Relaxed structures from a DFT study of Zn on S's site in free-standing monolayer 2H-MoS2

They can include metastable forms and reference structures, such as a clean host or a free molecule. Learned potentials proposed many of the starting structures, and made any amorphous part.

A slab (Mo36S71Zn, charge +2), relaxed in r2SCAN+rVV10:
108
Lattice="19.0338 0 0 -9.5169 16.4837 0 0 0 19" pbc="T T F"
S -0.003 1.833 7.687
S 6.34 1.847 7.745
S 9.518 1.84 7.743
S 12.696 1.844 7.739
S 3.183 1.851 7.701
S 15.875 1.865 7.706
S -1.608 4.55 7.706
S 1.604 4.577 7.676
S 4.771 4.578 7.736
S 7.938 4.581 7.743
S 11.107 4.582 7.745
S 14.274 4.58 7.746
S -3.18 7.314 7.739
S -0.006 7.318 7.722
S 3.179 7.325 7.722
S 6.353 7.324 7.734
S 9.523 7.323 7.742
S 12.689 7.322 7.745
S -4.765 10.068 7.743
S -1.595 10.07 7.731
S 1.584 10.072 7.723
S 4.763 10.071 7.727
S 7.936 10.067 7.734
S 11.105 10.066 7.743
S -6.36 12.817 7.745
S -3.185 12.822 7.737
S -0.007 12.824 7.729
S 3.173 12.823 7.723
S 6.349 12.815 7.722
S 9.524 12.81 7.736
S -7.942 15.549 7.701
S -4.77 15.574 7.742
S -1.593 15.578 7.737
S 1.585 15.577 7.731
S 4.763 15.577 7.722
S 7.942 15.554 7.676
Mo 19.028 0.005 9.209
Mo 1.579 2.75 9.209
Mo 3.133 0.023 9.276
Mo 6.335 0.011 9.296
Mo 9.516 0.005 9.293
Mo 12.696 0.008 9.285
Mo 15.897 0.02 9.254
Mo -1.561 2.733 9.255
Mo 14.291 2.749 9.3
Mo 4.748 2.759 9.303
Mo 7.93 2.753 9.303
Mo 11.109 2.751 9.301
Mo 0.001 5.454 9.254
Mo 3.171 5.489 9.277
Mo 6.351 5.498 9.297
Mo 9.52 5.495 9.303
Mo 12.691 5.494 9.306
Mo 15.868 5.481 9.3
Mo -1.589 8.232 9.285
Mo 1.587 8.233 9.276
Mo 4.76 8.239 9.285
Mo 7.933 8.24 9.295
Mo 11.104 8.239 9.303
Mo 14.275 8.235 9.301
Mo -3.177 10.987 9.293
Mo -0.003 10.986 9.281
Mo 3.173 10.989 9.279
Mo 6.348 10.989 9.285
Mo 9.517 10.982 9.297
Mo 12.684 10.987 9.303
Mo -4.773 13.739 9.296
Mo -1.594 13.741 9.289
Mo 1.588 13.74 9.281
Mo 4.767 13.74 9.276
Mo 7.935 13.74 9.276
Mo 11.088 13.74 9.303
S 15.919 1.825 10.822
S -1.552 4.532 10.822
S 1.565 4.546 10.805
S 4.759 4.596 10.847
S 0.002 7.296 10.822
S 3.168 7.322 10.836
S -1.583 10.067 10.842
S 1.585 10.067 10.834
S 4.756 10.075 10.839
S -3.177 12.823 10.848
S 0 12.821 10.837
S 3.178 12.824 10.833
S 6.346 12.827 10.836
S 9.503 12.812 10.847
S -4.782 15.582 10.838
S -1.591 15.571 10.848
S 1.593 15.568 10.842
S 4.786 15.582 10.822
S 7.949 15.603 10.805
S 3.126 1.827 10.859
S 6.34 1.837 10.856
S 9.521 1.832 10.855
S 12.7 1.828 10.851
S 7.933 4.583 10.86
S 11.105 4.578 10.862
S 14.28 4.576 10.86
S -3.164 7.319 10.851
S 6.343 7.332 10.85
S 9.516 7.327 10.859
S 12.691 7.325 10.862
S -4.757 10.07 10.855
S 7.925 10.072 10.85
S 11.1 10.069 10.86
S -6.352 12.822 10.856
S -7.949 15.611 10.859
Zn 0.638 1.463 11.324

A slab (Mo36S71Zn, charge +2), relaxed in r2SCAN+rVV10:
108
Lattice="19.0338 0 0 -9.5169 16.4837 0 0 0 19" pbc="T T F"
S 0 1.832 7.708
S 3.177 1.856 7.717
S 15.859 1.857 7.717
S -1.608 4.569 7.717
S 1.609 4.571 7.717
S -7.948 15.551 7.716
S 7.949 15.552 7.713
S 6.342 1.842 7.766
S 9.516 1.839 7.767
S 12.692 1.842 7.762
S 4.766 4.582 7.77
S 7.933 4.582 7.771
S 11.101 4.583 7.769
S 14.269 4.583 7.767
S -3.18 7.319 7.763
S 0 7.317 7.757
S 3.181 7.319 7.765
S 6.349 7.325 7.771
S 9.517 7.326 7.772
S 12.685 7.326 7.769
S -4.765 10.07 7.768
S -1.59 10.068 7.759
S 1.59 10.068 7.76
S 4.765 10.069 7.767
S 7.934 10.069 7.77
S 11.101 10.069 7.77
S -6.355 12.816 7.765
S -3.179 12.82 7.76
S -0.001 12.82 7.759
S 3.178 12.819 7.758
S 6.355 12.816 7.762
S 9.518 12.812 7.768
S -4.766 15.572 7.759
S -1.589 15.574 7.76
S 1.588 15.574 7.759
S 4.766 15.572 7.755
Mo 0 0.01 9.244
Mo 1.578 2.742 9.247
Mo 3.131 0.024 9.286
Mo 6.337 0.008 9.316
Mo 9.517 0.003 9.318
Mo 12.697 0.008 9.313
Mo 15.903 0.023 9.282
Mo -1.575 2.741 9.251
Mo 4.747 2.75 9.323
Mo 14.287 2.75 9.32
Mo 7.928 2.751 9.327
Mo 11.106 2.751 9.325
Mo 0 5.447 9.285
Mo 3.169 5.483 9.322
Mo 6.348 5.496 9.33
Mo 9.517 5.495 9.33
Mo 12.687 5.496 9.328
Mo 15.865 5.483 9.32
Mo -1.589 8.231 9.315
Mo 1.59 8.231 9.315
Mo 4.76 8.237 9.327
Mo 7.932 8.241 9.33
Mo 11.102 8.241 9.33
Mo 14.273 8.237 9.326
Mo -3.175 10.987 9.319
Mo 0 10.984 9.314
Mo 3.176 10.987 9.318
Mo 6.349 10.989 9.325
Mo 9.517 10.985 9.329
Mo 12.684 10.989 9.327
Mo -4.769 13.739 9.316
Mo -1.591 13.739 9.314
Mo 1.591 13.739 9.313
Mo 4.769 13.739 9.313
Mo 7.939 13.744 9.319
Mo 11.095 13.744 9.322
S 15.916 1.826 10.848
S -1.556 4.534 10.848
S 1.556 4.533 10.849
S -7.955 15.617 10.85
S 7.954 15.616 10.846
S 3.118 1.827 10.851
S 6.337 1.831 10.878
S 9.518 1.831 10.88
S 12.697 1.831 10.875
S 4.76 4.58 10.88
S 7.932 4.578 10.888
S 11.103 4.578 10.886
S 14.275 4.579 10.878
S -3.168 7.319 10.876
S 0 7.291 10.854
S 3.168 7.319 10.878
S 6.345 7.327 10.888
S 9.517 7.326 10.888
S 12.689 7.326 10.887
S -4.758 10.073 10.88
S -1.584 10.067 10.871
S 1.585 10.067 10.871
S 4.758 10.074 10.88
S 7.93 10.073 10.887
S 11.104 10.072 10.887
S -6.349 12.827 10.878
S -3.177 12.825 10.872
S 0.001 12.821 10.867
S 3.178 12.826 10.87
S 6.348 12.828 10.875
S 9.516 12.819 10.879
S -4.789 15.585 10.855
S -1.592 15.57 10.872
S 1.594 15.57 10.87
S 4.789 15.585 10.852
Zn 0.03 1.807 11.292

A slab (Mo36S71Zn, charge +2, net moment 2 μB), relaxed in r2SCAN+rVV10:
108
Lattice="19.0338 0 0 -9.5169 16.4837 0 0 0 19" pbc="T T F"
S -1.601 4.613 7.746
S -7.911 15.537 7.747
S -0.006 1.828 7.78
S 6.334 1.843 7.835
S 9.513 1.839 7.837
S 12.689 1.841 7.827
S 15.845 1.835 7.773
S 3.157 1.856 7.8
S 1.6 4.552 7.802
S 4.752 4.575 7.844
S 7.922 4.579 7.841
S 11.094 4.579 7.831
S 14.264 4.58 7.813
S -3.179 7.338 7.803
S 0.009 7.329 7.81
S 3.177 7.31 7.836
S 6.341 7.318 7.842
S 9.508 7.321 7.834
S 12.681 7.325 7.819
S -4.759 10.072 7.812
S -1.58 10.077 7.812
S 1.598 10.072 7.826
S 4.763 10.065 7.839
S 7.927 10.065 7.832
S 11.098 10.067 7.82
S -6.338 12.809 7.803
S -3.166 12.822 7.812
S 0.01 12.825 7.824
S 3.183 12.821 7.831
S 6.354 12.816 7.829
S 9.513 12.809 7.814
S -4.751 15.572 7.808
S -1.581 15.577 7.824
S 1.593 15.576 7.83
S 4.767 15.571 7.827
S 7.929 15.553 7.775
Mo 3.15 0.005 9.34
Mo 1.547 2.721 9.346
Mo -1.595 2.805 9.275
Mo -0.007 5.471 9.341
Mo -9.468 16.45 9.278
Mo 6.34 0.003 9.375
Mo 9.521 0.003 9.385
Mo 12.7 0.011 9.381
Mo 15.895 0.019 9.351
Mo 4.737 2.743 9.393
Mo 7.923 2.75 9.394
Mo 11.105 2.751 9.388
Mo 14.288 2.753 9.369
Mo -3.173 5.503 9.351
Mo 3.159 5.477 9.394
Mo 6.337 5.49 9.401
Mo 9.514 5.493 9.392
Mo 12.686 5.498 9.376
Mo -4.76 8.242 9.367
Mo -1.588 8.241 9.361
Mo 1.587 8.235 9.377
Mo 4.757 8.233 9.395
Mo 7.928 8.239 9.392
Mo 11.1 8.24 9.379
Mo -6.344 10.988 9.367
Mo -3.172 10.989 9.365
Mo 0.005 10.988 9.373
Mo 3.178 10.99 9.386
Mo 6.35 10.988 9.39
Mo 9.519 10.984 9.378
Mo -7.924 13.731 9.351
Mo -4.76 13.735 9.36
Mo -1.584 13.741 9.372
Mo 1.594 13.74 9.381
Mo 4.773 13.739 9.382
Mo 7.944 13.745 9.371
S 3.107 1.807 10.915
S 6.331 1.824 10.941
S 9.518 1.832 10.942
S 12.707 1.84 10.935
S 15.93 1.846 10.906
S 1.535 4.531 10.915
S -1.576 4.571 10.897
S 11.108 4.582 10.941
S 14.283 4.587 10.918
S -3.17 7.325 10.915
S -0.006 7.305 10.909
S 3.159 7.316 10.942
S 9.519 7.327 10.942
S 12.693 7.329 10.929
S -4.756 10.074 10.92
S -1.586 10.069 10.919
S 1.584 10.069 10.932
S 4.76 10.073 10.943
S 7.937 10.075 10.942
S 11.109 10.074 10.929
S -6.344 12.823 10.915
S -3.176 12.822 10.918
S 0.001 12.821 10.927
S 3.182 12.827 10.936
S 6.361 12.832 10.935
S 9.529 12.823 10.92
S -7.929 15.58 10.896
S -4.778 15.573 10.908
S -1.59 15.568 10.931
S 1.597 15.573 10.935
S 4.789 15.585 10.919
S 7.979 15.622 10.906
S 4.746 4.571 10.952
S 7.929 4.577 10.951
S 6.343 7.324 10.951
Zn -0.263 1.686 11.254

A slab (Mo36S71Zn, net moment 2 μB), relaxed in r2SCAN+rVV10:
108
Lattice="19.0338 0 0 -9.5169 16.4837 0 0 0 19" pbc="T T F"
S 0 1.831 7.847
S 3.203 1.825 7.819
S 15.833 1.826 7.822
S -1.596 4.606 7.822
S 1.596 4.608 7.819
S -7.911 15.545 7.82
S 7.91 15.544 7.819
S 6.355 1.832 7.873
S 9.517 1.832 7.884
S 12.68 1.832 7.873
S 4.766 4.582 7.872
S 7.934 4.58 7.885
S 11.101 4.58 7.885
S 14.269 4.582 7.873
S -3.178 7.333 7.874
S 0 7.336 7.868
S 3.179 7.334 7.872
S 6.348 7.328 7.884
S 9.518 7.326 7.889
S 12.687 7.327 7.885
S -4.759 10.072 7.885
S -1.587 10.077 7.879
S 1.587 10.077 7.879
S 4.759 10.073 7.883
S 7.931 10.07 7.884
S 11.104 10.07 7.885
S -6.34 12.811 7.874
S -3.169 12.818 7.879
S 0 12.82 7.882
S 3.17 12.818 7.879
S 6.341 12.811 7.872
S 9.518 12.812 7.872
S -4.749 15.562 7.868
S -1.582 15.566 7.879
S 1.583 15.567 7.879
S 4.75 15.562 7.868
Mo 1.621 2.767 9.339
Mo 17.416 2.766 9.344
Mo 9.516 16.443 9.34
Mo 3.162 0.006 9.399
Mo 6.346 0.001 9.429
Mo 9.517 -0.001 9.438
Mo 12.689 0.001 9.429
Mo 15.872 0.005 9.4
Mo 4.757 2.743 9.417
Mo 7.93 2.747 9.439
Mo 11.104 2.747 9.439
Mo 14.277 2.743 9.418
Mo -3.168 5.495 9.418
Mo 0 5.483 9.4
Mo 3.169 5.495 9.416
Mo 6.345 5.494 9.437
Mo 9.517 5.494 9.444
Mo 12.689 5.494 9.438
Mo -4.758 8.241 9.439
Mo -1.587 8.242 9.429
Mo 1.588 8.242 9.428
Mo 4.758 8.241 9.438
Mo 7.931 8.242 9.443
Mo 11.104 8.242 9.444
Mo -6.345 10.989 9.439
Mo -3.171 10.989 9.438
Mo 0 10.988 9.437
Mo 3.172 10.989 9.438
Mo 6.345 10.989 9.438
Mo 9.517 10.988 9.437
Mo -7.928 13.74 9.418
Mo -4.759 13.734 9.429
Mo -1.586 13.736 9.437
Mo 1.587 13.736 9.437
Mo 4.759 13.734 9.429
Mo 7.928 13.739 9.417
S 3.135 1.829 10.956
S 6.334 1.83 10.986
S 9.517 1.83 10.994
S 12.7 1.83 10.986
S 15.899 1.829 10.957
S -1.565 4.548 10.957
S 1.567 4.547 10.954
S 4.75 4.573 10.977
S 7.928 4.577 10.996
S 11.107 4.577 10.996
S 14.285 4.573 10.978
S -3.166 7.317 10.986
S 0.001 7.31 10.97
S 3.167 7.317 10.985
S 6.342 7.324 10.996
S 9.517 7.326 11
S 12.693 7.324 10.997
S -4.757 10.073 10.995
S -1.585 10.069 10.991
S 1.586 10.069 10.991
S 4.758 10.074 10.994
S 7.931 10.077 10.996
S 11.103 10.077 10.997
S -6.349 12.83 10.986
S -3.175 12.823 10.991
S 0.001 12.82 10.992
S 3.176 12.823 10.991
S 6.349 12.829 10.985
S 9.517 12.831 10.977
S -7.948 15.602 10.956
S -4.773 15.576 10.97
S -1.59 15.569 10.991
S 1.591 15.569 10.991
S 4.773 15.575 10.971
S 7.948 15.6 10.955
Zn 0.011 1.827 11.181

A slab (Mo36S71Zn), relaxed in r2SCAN+rVV10:
108
Lattice="19.0338 0 0 -9.5169 16.4837 0 0 0 19" pbc="T T F"
S 0.011 1.837 7.841
S 3.228 1.82 7.806
S 15.828 1.832 7.808
S 1.605 4.63 7.807
S 4.785 4.593 7.844
S 7.918 15.54 7.812
S 4.731 15.55 7.84
S 6.369 1.83 7.854
S 9.524 1.831 7.868
S 12.68 1.833 7.863
S -1.583 4.551 7.857
S 7.952 4.586 7.868
S 11.116 4.585 7.882
S 14.283 4.579 7.887
S -3.172 7.308 7.896
S -0.005 7.322 7.871
S 3.184 7.346 7.855
S 6.362 7.34 7.869
S 9.534 7.335 7.889
S 12.698 7.328 7.901
S -4.764 10.069 7.905
S -1.598 10.064 7.889
S 1.578 10.071 7.869
S 4.763 10.078 7.869
S 7.943 10.081 7.883
S 11.109 10.08 7.901
S -6.36 12.829 7.897
S -3.185 12.813 7.889
S -0.014 12.811 7.873
S 3.159 12.809 7.86
S 6.344 12.811 7.865
S 9.522 12.827 7.889
S -7.953 15.585 7.86
S -4.763 15.563 7.871
S -1.59 15.56 7.869
S 1.571 15.56 7.859
Mo 1.668 2.791 9.317
Mo 3.169 0.035 9.405
Mo 6.345 0.003 9.419
Mo 18.923 0.017 9.368
Mo 17.403 2.642 9.363
Mo 7.94 2.749 9.421
Mo 11.106 2.745 9.428
Mo 14.276 2.729 9.421
Mo 4.78 2.753 9.392
Mo -3.155 5.465 9.439
Mo 0.029 5.471 9.405
Mo 3.189 5.508 9.393
Mo 6.361 5.503 9.415
Mo 9.528 5.497 9.437
Mo 12.698 5.489 9.448
Mo -1.583 8.228 9.442
Mo 1.591 8.238 9.42
Mo 4.766 8.247 9.422
Mo 7.939 8.249 9.437
Mo -0.004 10.982 9.434
Mo 3.168 10.985 9.423
Mo 6.345 10.992 9.43
Mo 9.517 10.999 9.449
Mo -4.767 13.744 9.442
Mo -1.593 13.734 9.433
Mo 1.578 13.73 9.419
Mo 4.748 13.728 9.41
Mo 7.918 13.746 9.424
Mo -7.946 13.765 9.441
Mo -0.004 16.48 9.421
Mo 3.16 16.477 9.409
Mo 6.333 16.477 9.379
Mo -4.751 8.232 9.46
Mo 11.111 8.245 9.455
Mo -6.348 10.999 9.46
Mo -3.175 10.986 9.451
S -1.534 4.473 10.946
S -7.993 15.665 10.947
S 6.346 1.838 10.969
S 9.517 1.827 10.979
S 12.69 1.816 10.976
S 15.87 1.777 10.971
S 3.17 1.859 10.95
S 1.609 4.558 10.95
S 4.768 4.583 10.953
S 7.934 4.579 10.98
S 11.107 4.57 10.994
S 14.289 4.556 10.991
S -3.154 7.297 11.003
S 0.013 7.298 10.974
S 3.179 7.321 10.97
S 6.347 7.327 10.981
S 9.518 7.326 10.999
S 12.695 7.318 11.011
S -4.757 10.073 11.012
S -1.581 10.063 10.998
S 1.588 10.064 10.982
S 4.756 10.074 10.981
S 7.926 10.08 10.996
S 11.1 10.081 11.011
S -6.358 12.85 11.004
S -3.177 12.828 10.998
S -0.002 12.818 10.984
S 3.167 12.818 10.973
S 6.332 12.828 10.978
S 9.505 12.843 10.994
S -4.774 15.591 10.974
S -1.592 15.572 10.981
S 1.583 15.563 10.973
S 4.753 15.564 10.951
S 7.889 15.604 10.973
Zn 0.168 1.941 11.194

A slab (Mo36S71Zn, net moment 4 μB), relaxed in r2SCAN+rVV10:
108
Lattice="19.0338 0 0 -9.5169 16.4837 0 0 0 19" pbc="T T F"
S 0.001 1.831 7.67
S 3.21 1.818 7.665
S 6.36 1.828 7.716
S 9.517 1.83 7.726
S 12.675 1.829 7.714
S 15.826 1.818 7.665
S -1.592 4.616 7.665
S 1.593 4.616 7.664
S 4.765 4.582 7.713
S 7.934 4.578 7.726
S 11.101 4.579 7.725
S 14.27 4.582 7.712
S -3.177 7.34 7.715
S 3.178 7.34 7.715
S 6.347 7.328 7.726
S 9.517 7.326 7.729
S 12.688 7.328 7.726
S 0.001 7.353 7.708
S -4.757 10.074 7.726
S -1.586 10.082 7.722
S 1.587 10.082 7.721
S 4.758 10.073 7.725
S 7.93 10.07 7.725
S 11.105 10.071 7.726
S -6.334 12.809 7.716
S -3.164 12.816 7.722
S 0 12.82 7.725
S 3.165 12.815 7.721
S 6.336 12.809 7.714
S 9.518 12.813 7.712
S -7.9 15.543 7.665
S 7.902 15.543 7.664
S -4.735 15.554 7.709
S -1.578 15.563 7.722
S 1.578 15.563 7.721
S 4.736 15.554 7.707
Mo 3.175 -0.001 9.237
Mo 1.599 2.753 9.157
Mo 17.437 2.753 9.158
Mo 0.001 5.497 9.236
Mo 6.343 16.482 9.235
Mo 9.518 16.471 9.158
Mo 4.758 2.741 9.254
Mo 7.932 2.745 9.28
Mo 11.103 2.745 9.279
Mo 14.277 2.741 9.253
Mo -3.165 5.496 9.253
Mo 3.166 5.496 9.253
Mo 6.344 5.493 9.276
Mo 9.517 5.494 9.283
Mo 12.691 5.493 9.275
Mo -4.757 8.243 9.279
Mo -1.587 8.248 9.27
Mo 1.588 8.248 9.27
Mo 4.758 8.243 9.279
Mo 7.931 8.242 9.283
Mo 11.104 8.242 9.283
Mo -6.343 10.989 9.28
Mo -3.17 10.99 9.281
Mo 0.001 10.991 9.28
Mo 3.171 10.99 9.28
Mo 6.344 10.989 9.279
Mo 9.518 10.991 9.276
Mo -7.925 13.74 9.254
Mo -4.753 13.732 9.271
Mo -1.584 13.735 9.281
Mo 1.585 13.735 9.28
Mo 4.754 13.732 9.269
Mo 7.926 13.741 9.253
Mo -3.165 16.481 9.271
Mo 0.001 16.481 9.281
Mo 3.166 16.481 9.269
S 3.117 1.829 10.778
S 6.333 1.829 10.824
S 9.518 1.83 10.836
S 12.702 1.829 10.823
S 15.917 1.829 10.777
S -1.556 4.531 10.777
S 1.557 4.531 10.777
S 4.744 4.57 10.813
S 7.927 4.577 10.835
S 11.108 4.577 10.834
S 14.29 4.57 10.812
S -3.164 7.316 10.823
S 0 7.315 10.809
S 3.165 7.316 10.823
S 6.342 7.323 10.835
S 9.517 7.326 10.839
S 12.693 7.323 10.834
S -4.757 10.073 10.836
S -1.584 10.071 10.834
S 1.586 10.072 10.834
S 4.758 10.074 10.835
S 7.932 10.077 10.834
S 11.102 10.077 10.835
S -6.349 12.832 10.824
S -3.172 12.822 10.835
S 0.001 12.82 10.837
S 3.174 12.822 10.833
S 6.35 12.832 10.823
S 9.517 12.837 10.813
S -7.957 15.617 10.778
S -4.768 15.573 10.81
S -1.587 15.567 10.835
S 1.589 15.567 10.834
S 4.769 15.573 10.808
S 7.957 15.616 10.777
Zn 0 1.832 11.336

A slab (Mo36S71Zn, charge +1, net moment 1 μB), relaxed in r2SCAN+rVV10:
108
Lattice="19.0338 0 0 -9.5169 16.4837 0 0 0 19" pbc="T T F"
S -0.005 1.829 7.788
S 6.336 1.843 7.847
S 9.512 1.838 7.849
S 12.686 1.84 7.838
S 15.84 1.834 7.78
S 3.159 1.857 7.812
S -1.603 4.618 7.753
S 1.601 4.553 7.814
S 11.092 4.579 7.843
S 14.261 4.582 7.823
S -3.18 7.341 7.813
S 0.009 7.332 7.821
S 3.178 7.311 7.849
S 9.507 7.321 7.847
S 12.679 7.326 7.83
S -4.759 10.074 7.823
S -1.58 10.079 7.823
S 1.597 10.074 7.837
S 7.926 10.065 7.845
S 11.098 10.066 7.832
S -6.337 12.807 7.815
S -3.164 12.823 7.823
S 0.01 12.826 7.835
S 3.182 12.821 7.843
S 6.353 12.816 7.841
S 9.513 12.808 7.827
S -7.91 15.535 7.758
S -4.749 15.572 7.82
S -1.58 15.576 7.836
S 1.592 15.575 7.842
S 4.766 15.571 7.839
S 7.93 15.551 7.787
S 4.754 4.576 7.857
S 7.922 4.579 7.854
S 6.341 7.319 7.855
S 4.763 10.066 7.851
Mo -1.601 2.806 9.279
Mo -9.466 16.451 9.289
Mo 3.149 0.004 9.353
Mo 6.342 0.003 9.39
Mo 9.52 0.004 9.399
Mo 12.699 0.009 9.395
Mo 15.896 0.02 9.365
Mo 1.548 2.719 9.357
Mo 4.738 2.744 9.407
Mo 7.923 2.749 9.408
Mo 11.105 2.751 9.402
Mo 14.285 2.755 9.38
Mo -3.174 5.505 9.361
Mo -0.008 5.472 9.353
Mo 3.159 5.477 9.408
Mo 6.338 5.491 9.415
Mo 9.512 5.494 9.407
Mo 12.684 5.498 9.389
Mo -4.761 8.244 9.38
Mo -1.588 8.242 9.373
Mo 1.588 8.237 9.391
Mo 4.756 8.234 9.41
Mo 7.928 8.239 9.408
Mo 11.1 8.241 9.394
Mo -6.344 10.987 9.381
Mo -3.17 10.99 9.379
Mo 0.004 10.989 9.387
Mo 3.177 10.99 9.4
Mo 6.349 10.989 9.405
Mo 9.518 10.984 9.392
Mo -7.922 13.731 9.365
Mo -4.759 13.734 9.373
Mo -1.584 13.739 9.386
Mo 1.595 13.741 9.395
Mo 4.772 13.741 9.396
Mo 7.944 13.743 9.385
S 3.11 1.808 10.929
S 12.706 1.839 10.949
S 15.928 1.848 10.918
S 1.534 4.531 10.927
S -1.578 4.572 10.906
S 14.282 4.589 10.931
S -3.171 7.326 10.929
S -0.006 7.306 10.923
S 12.693 7.33 10.945
S -4.755 10.075 10.936
S -1.586 10.07 10.935
S 1.583 10.07 10.948
S 11.109 10.074 10.946
S -6.342 12.821 10.93
S -3.175 12.822 10.935
S 0.001 12.821 10.944
S 9.53 12.822 10.935
S -7.928 15.579 10.911
S -4.778 15.572 10.923
S -1.59 15.567 10.947
S 4.789 15.586 10.934
S 7.98 15.622 10.92
S 6.331 1.824 10.957
S 9.518 1.832 10.959
S 4.746 4.571 10.968
S 7.929 4.576 10.968
S 11.107 4.582 10.957
S 3.159 7.317 10.958
S 6.342 7.325 10.969
S 9.519 7.327 10.96
S 4.759 10.074 10.961
S 7.936 10.075 10.959
S 3.181 12.827 10.953
S 6.36 12.833 10.952
S 1.596 15.573 10.952
Zn -0.275 1.69 11.247

A slab (Mo36S71Zn, charge +1, net moment 3 μB), relaxed in r2SCAN+rVV10:
108
Lattice="19.0338 0 0 -9.5169 16.4837 0 0 0 19" pbc="T T F"
S 3.203 1.825 7.817
S 15.834 1.825 7.81
S -1.593 4.607 7.81
S 1.596 4.606 7.814
S -7.909 15.548 7.818
S 7.915 15.547 7.814
S 0.002 1.832 7.85
S 6.352 1.832 7.859
S 9.515 1.831 7.861
S 12.68 1.831 7.851
S 4.763 4.581 7.86
S 7.931 4.579 7.863
S 11.1 4.579 7.858
S 14.27 4.582 7.851
S -3.177 7.334 7.851
S 0.001 7.337 7.851
S 3.179 7.332 7.856
S 6.346 7.326 7.863
S 9.516 7.326 7.862
S 12.687 7.328 7.858
S -4.76 10.074 7.86
S -1.587 10.078 7.856
S 1.588 10.076 7.857
S 4.76 10.072 7.861
S 7.932 10.071 7.861
S 11.103 10.072 7.861
S -6.341 12.814 7.858
S -3.171 12.819 7.859
S 0 12.821 7.859
S 3.171 12.817 7.856
S 6.343 12.813 7.855
S 9.519 12.816 7.857
S -4.749 15.563 7.857
S -1.584 15.567 7.859
S 1.582 15.566 7.856
S 4.751 15.562 7.851
Mo 1.622 2.767 9.334
Mo 17.413 2.768 9.331
Mo 9.518 16.447 9.335
Mo 3.166 0.005 9.392
Mo 6.348 0 9.413
Mo 12.687 0 9.406
Mo 15.87 0.004 9.385
Mo 4.759 2.744 9.407
Mo 7.931 2.747 9.417
Mo 11.103 2.747 9.413
Mo 14.275 2.744 9.397
Mo -3.169 5.496 9.397
Mo 0 5.487 9.386
Mo 3.169 5.496 9.404
Mo 6.346 5.495 9.416
Mo 9.517 5.494 9.416
Mo 12.688 5.495 9.41
Mo -4.759 8.242 9.412
Mo -1.588 8.243 9.406
Mo 1.589 8.244 9.409
Mo 4.759 8.242 9.416
Mo 7.931 8.241 9.417
Mo 11.103 8.241 9.415
Mo -6.345 10.989 9.416
Mo -3.171 10.989 9.414
Mo 0.001 10.989 9.412
Mo 3.172 10.989 9.414
Mo 6.346 10.989 9.415
Mo 9.517 10.988 9.414
Mo -7.927 13.739 9.405
Mo -4.757 13.733 9.412
Mo -1.586 13.735 9.414
Mo 1.587 13.735 9.412
Mo 4.759 13.734 9.408
Mo 7.929 13.739 9.402
Mo 0 16.482 9.415
S 3.139 1.831 10.946
S 15.892 1.83 10.938
S -1.569 4.552 10.939
S 1.566 4.552 10.942
S -0.001 7.316 10.949
S -7.945 15.599 10.945
S 4.769 15.574 10.948
S 7.946 15.598 10.941
S 6.341 1.83 10.968
S 9.519 1.83 10.969
S 12.696 1.83 10.96
S 4.754 4.578 10.961
S 7.931 4.578 10.971
S 11.106 4.578 10.967
S 14.28 4.576 10.953
S -3.169 7.321 10.96
S 3.168 7.322 10.965
S 6.344 7.326 10.971
S 9.518 7.326 10.971
S 12.691 7.324 10.967
S -4.757 10.072 10.968
S -1.585 10.071 10.966
S 1.586 10.072 10.967
S 4.758 10.075 10.969
S 7.932 10.074 10.97
S 11.103 10.073 10.97
S -6.347 12.825 10.966
S -3.172 12.82 10.969
S 0.002 12.82 10.967
S 3.174 12.822 10.966
S 6.347 12.826 10.964
S 9.517 12.826 10.959
S -4.766 15.572 10.955
S -1.586 15.567 10.969
S 1.59 15.567 10.966
Zn 0.002 1.84 11.19
